Calculated properties

Task: estimate the r²SCAN result for ordered Ta₀.₅Nb₀.₅O₂ in I4₁md (temperature: 300, grain: 20).
Answer: lattice contribution to the thermal conductivity at 300 K, maximized over direction (Boltzmann equation, r2SCAN functional) 3.03 W/mK, isotropic average of the lattice thermal conductivity tensor at 300 K without isotopic disorder (phonon Boltzmann equation, r2SCAN meta-GGA) 2.69 W/mK, Γ_4ph/Γ_total of heat-carrying phonons at 300 K (r2SCAN, BTE) 10.2 %, phonon mean free path at 50% cumulative lattice thermal conductivity at 300 K (BTE, r2SCAN) 6.7 nm, κL along a at 300 K (BTE, r2SCAN) 2.52 W/mK and κ_lat,b (300 K, BTE, r2SCAN) 2.52 W/mK

Q: What does vdW-DF-cx give for BaMg₆Zn₂ in P4/mmm?
A: The net spin moment is 0.00 μB/atom.